Calculated properties

tetragonal intermetallic Sr2Pd3CuZn4 (P-4m2, No. 115) | r2SCAN meta-GGA | nearest neighbours (Cu–Zn): 2.51 Å | nearest neighbours (Pd–Zn): 2.51 Å | nearest neighbours (Sr–Pd): 3.32 Å